hexagonal SiC [P6_3mc], glide on (0001) with slip vector 1/3[-1100], 4H crystal, shear across the narrowly spaced glide-set layers by PBEsol on r²SCAN geometries (remark: not checked against measurements) => unstable stacking fault energy γ_usf with relaxation only normal to the slip plane 3001 mJ/m², generalised stacking fault energy at complete slip, with relaxation restricted to the normal direction 20.0 mJ/m²
hexagonal ZnS [P6_3mc], glide on (10-10) with slip vector 1/3[-12-10], slip between the closely spaced atomic planes, d = 1.10 Å by LDA on r²SCAN geometries (remark: not checked against measurements) => unstable SFE with both in-plane and out-of-plane relaxation 1238 mJ/m²